DFT results

Formula  Space group  Functional  Volume per atom [Å³ per atom]
Cs5Mo4SbO16  P-1  r²SCAN  20
Li2SrLaMgScN4  P2_1  r²SCAN  14